First-principles data

| crystal | symmetry | method | volume per atom [A^3/atom] |
|---|---|---|---|
| Mo2O3 | R-3c | r2SCANh | 10.7 |
| MnCo2As | Fm-3m | r²SCAN | 11.8 |